Nb-Co-Ni compound NbCo₆Ni₅ (#65) | hybrid DFT (HSE06) | D(E) averaged from about 0.4 eV below to about 0.4 eV above E_F: 0.370 states/eV per atom | DOS spin polarization near E_F: -16.35 % | maximum local spin moment: 2.264 Bohr magnetons